Computed values

r²SCAN+SOC gives W3MoSe8 in P-6m2 (remark: The undoped crystal's own electrons and holes change the coefficient by 10 μV/K or more up to 10¹⁸ per cm³ at 900 K, and the second set's often at heavier doping and lower temperature too. Those values hang on the gap, and on giving electrons and holes the same relaxation time. r2SCAN usually makes a gap too narrow. HSE06 gives these bands a gap of 1.30 eV) a undoped Seebeck coefficient (c, 600 K) of -342 μV/K and a undoped Seebeck coefficient (c, 900 K) of -168 μV/K.
HSE06+SOC predicts that Tl6TeO12 in R-3 (remark: The holes are so heavy that they may hop rather than move in bands, which the calculation assumes) has a undoped Seebeck coefficient (600 K) of -602 μV/K and a undoped Seebeck coefficient (900 K) of -390 μV/K.
HSE06+SOC gives löllingite (iron diarsenide) a undoped Seebeck coefficient (a, 600 K) of 290 μV/K, a undoped Seebeck coefficient (a, 900 K) of 115 μV/K, a undoped Seebeck coefficient (b, 600 K) of 1008 μV/K, a undoped Seebeck coefficient (c, 600 K) of -132 μV/K and a undoped Seebeck coefficient (c, 900 K) of -114 μV/K.
r²SCAN+SOC predicts that Ba2Se3S in P1 (remark: The undoped crystal's own electrons and holes change the coefficient by 10 μV/K or more up to 10¹⁹ per cm³ at 900 K, and the second set's often at heavier doping and lower temperature too. Those values, of which some even have their sign reversed, hang on the gap, and on giving electrons and holes the same relaxation time. r2SCAN usually makes a gap too narrow. HSE06 gives these bands a gap of 1.67 eV) has a undoped Seebeck coefficient (third, 600 K) of 316 μV/K and a undoped Seebeck coefficient (third, 900 K) of 344 μV/K.
r²SCAN+SOC predicts that Sn2As2Te5 in P-3m1 (remark: The undoped crystal's own electrons and holes change the coefficient by 10 μV/K or more up to 10¹⁹ per cm³ at 300 K, up to 10²⁰ at 600 K and up to 10²⁰ at 900 K, and the second set's often at heavier doping and lower temperature too. Those values hang on the gap, and on giving electrons and holes the same relaxation time. r2SCAN usually makes a gap too narrow) has a undoped Seebeck coefficient (a, 900 K) of 27 μV/K and a undoped Seebeck coefficient (c, 900 K) of 104 μV/K.
HSE06+SOC gives Y2MgTe4 in C2/m a undoped Seebeck coefficient (600 K) of -59 μV/K.
HSE06+SOC gives ZrCuSiAs in P4/nmm a undoped Seebeck coefficient (300 K) of -6 μV/K.
HSE06+SOC gives tungsten sulfoselenide in P-3m1 a undoped Seebeck coefficient (600 K) of -231 μV/K.
HSE06+SOC predicts that lead(II) sulfide in Cmcm has a undoped Seebeck coefficient (600 K) of -15 μV/K.
HSE06+SOC gives Sr6GaN5 in P63/mcm a undoped Seebeck coefficient (600 K) of -897 μV/K.
r²SCAN+SOC gives alpha-Ce(SO4)2·4H2O (remark: The undoped crystal's own electrons and holes change the coefficient by 10 μV/K or more up to 10¹⁸ per cm³ at 900 K, and the second set's often at heavier doping and lower temperature too. Those values hang on the gap, and on giving electrons and holes the same relaxation time. r2SCAN usually makes a gap too narrow. HSE06 gives these bands a gap of 2.56 eV; The holes are so heavy that they may hop rather than move in bands, which the calculation assumes) a undoped Seebeck coefficient (a, 600 K) of 1166 μV/K and a undoped Seebeck coefficient (b, 600 K) of 1008 μV/K.
r²SCAN+SOC predicts that antimony sulfide in C2/m (remark: The undoped crystal's own electrons and holes change the coefficient by 10 μV/K or more up to 10¹⁸ per cm³ at 900 K, and the second set's often at heavier doping and lower temperature too. Those values hang on the gap, and on giving electrons and holes the same relaxation time. r2SCAN usually makes a gap too narrow. HSE06 gives these bands a gap of 1.69 eV) has a undoped Seebeck coefficient (600 K) of -569 μV/K.
r²SCAN+SOC gives La2BiO5 in P21/c (remark: The undoped crystal's own electrons and holes change the coefficient by 10 μV/K or more up to 10²⁰ per cm³ at 300 K, up to 10²⁰ at 600 K and up to 10²¹ at 900 K, and the second set's often at heavier doping and lower temperature too. Those values, of which some even have their sign reversed, hang on the gap, and on giving electrons and holes the same relaxation time. r2SCAN usually makes a gap too narrow. HSE06 gives these bands a gap of 0.11 eV) a undoped Seebeck coefficient (300 K) of -9 μV/K and a undoped Seebeck coefficient (600 K) of -5 μV/K.
r²SCAN+SOC gives As5Te7I in Cm (remark: The undoped crystal's own electrons and holes change the coefficient by 10 μV/K or more up to 10¹⁹ per cm³ at 600 K and up to 10²⁰ at 900 K, and the second set's often at heavier doping and lower temperature too. Those values, of which some even have their sign reversed, hang on the gap, and on giving electrons and holes the same relaxation time. r2SCAN usually makes a gap too narrow. HSE06 gives these bands a gap of 0.57 eV) a undoped Seebeck coefficient (third, 300 K) of -246 μV/K and a undoped Seebeck coefficient (third, 600 K) of -111 μV/K.
r²SCAN+SOC gives naldrettite (Pd2Sb) (remark: The undoped crystal's own electrons and holes change the coefficient by 10 μV/K or more up to 10²¹ per cm³ at 300 K, up to 10²¹ at 600 K and up to 10²¹ at 900 K, and the second set's often at heavier doping and lower temperature too. Those values, of which some even have their sign reversed, hang on the overlap, and on giving electrons and holes the same relaxation time. HSE06 gives these bands no gap) a undoped Seebeck coefficient (c, 300 K) of -8 μV/K, a undoped Seebeck coefficient (c, 600 K) of -7 μV/K and a undoped Seebeck coefficient (c, 900 K) of -1 μV/K.
HSE06+SOC gives NbNiTe5 in Cmcm a undoped Seebeck coefficient (300 K) of 0 μV/K, a undoped Seebeck coefficient (600 K) of 0 μV/K and a undoped Seebeck coefficient (900 K) of -2 μV/K.
r²SCAN+SOC predicts that Cs5Nb2S4Cl9 in Immm has a undoped Seebeck coefficient (b, 900 K) of -430 μV/K.
r²SCAN+SOC predicts that YNb3S6 in P63/mcm (remark: The undoped crystal's own electrons and holes change the coefficient by 10 μV/K or more up to 10¹⁸ per cm³ at 600 K and up to 10¹⁹ at 900 K, and the second set's often at heavier doping and lower temperature too. Those values hang on the gap, and on giving electrons and holes the same relaxation time. r2SCAN usually makes a gap too narrow. HSE06 gives these bands a gap of 0.85 eV) has a undoped Seebeck coefficient (300 K) of -38 μV/K, a undoped Seebeck coefficient (600 K) of -36 μV/K and a undoped Seebeck coefficient (900 K) of -29 μV/K.
HSE06+SOC gives BiInSeS2 in P21/m a undoped Seebeck coefficient (second, 900 K) of 27 μV/K and a undoped Seebeck coefficient (third, 900 K) of 48 μV/K.
HSE06+SOC predicts that Ba5Sb2O2 in P4/mmm has a undoped Seebeck coefficient (a, 300 K) of 478 μV/K and a undoped Seebeck coefficient (c, 300 K) of -766 μV/K.
r²SCAN+SOC predicts that Bi3InTe6 in R3m (remark: The undoped crystal's own electrons and holes change the coefficient by 10 μV/K or more up to 10¹⁹ per cm³ at 300 K, up to 10²⁰ at 600 K and up to 10²⁰ at 900 K, and the second set's often at heavier doping and lower temperature too. Those values, of which some even have their sign reversed, hang on the gap, and on giving electrons and holes the same relaxation time. r2SCAN usually makes a gap too narrow. HSE06 gives these bands a gap of 0.03 eV) has a undoped Seebeck coefficient (c, 900 K) of -20 μV/K.
r²SCAN+SOC predicts that molybdenum sulfide selenide in P-6m2 (remark: The undoped crystal's own electrons and holes change the coefficient by 10 μV/K or more up to 10¹⁸ per cm³ at 600 K and up to 10¹⁹ at 900 K, and the second set's often at heavier doping and lower temperature too. Those values hang on the gap, and on giving electrons and holes the same relaxation time. r2SCAN usually makes a gap too narrow. HSE06 gives these bands a gap of 0.97 eV) has a undoped Seebeck coefficient (300 K) of -201 μV/K.
HSE06+SOC predicts that BaZnSi in P63/mmc has a undoped Seebeck coefficient (600 K) of 0 μV/K and a undoped Seebeck coefficient (900 K) of 0 μV/K.
r²SCAN+SOC gives CdBeTe2 in Cm a undoped Seebeck coefficient (best conducting, 900 K) of 251 μV/K and a undoped Seebeck coefficient (third, 900 K) of 266 μV/K.
HSE06+SOC predicts that WMo2Se6 in P3m1 has a undoped Seebeck coefficient (a, 600 K) of 187 μV/K, a undoped Seebeck coefficient (c, 600 K) of -1197 μV/K and a undoped Seebeck coefficient (c, 900 K) of -744 μV/K.
HSE06+SOC gives In2GeS4 in Pnma a undoped Seebeck coefficient (600 K) of -639 μV/K.
r²SCAN+SOC predicts that hafnium indium carbide MAX phase in P63/mmc (remark: The undoped crystal's own electrons and holes change the coefficient by 10 μV/K or more up to 10²¹ per cm³ at 300 K, up to 10²¹ at 600 K and up to 10²¹ at 900 K, and the second set's often at heavier doping and lower temperature too. Those values hang on the overlap, and on giving electrons and holes the same relaxation time. r2SCAN can close a real gap) has a undoped Seebeck coefficient (a, 600 K) of 6 μV/K.
HSE06+SOC predicts that Zn2GeSiP4 in I-4 has a undoped Seebeck coefficient (c, 900 K) of 1 μV/K.
HSE06 gives Ca3Ge2As4 in P21/c a undoped Seebeck coefficient (second, 900 K) of -36 μV/K and a undoped Seebeck coefficient (third, 600 K) of 507 μV/K.
r²SCAN+SOC gives BaLaAuTe2Se in Cmcm (remark: The undoped crystal's own electrons and holes change the coefficient by 10 μV/K or more up to 10¹⁸ per cm³ at 900 K, and the second set's often at heavier doping and lower temperature too. Those values hang on the gap, and on giving electrons and holes the same relaxation time. r2SCAN usually makes a gap too narrow. HSE06 gives these bands a gap of 1.31 eV) a undoped Seebeck coefficient (600 K) of -18 μV/K.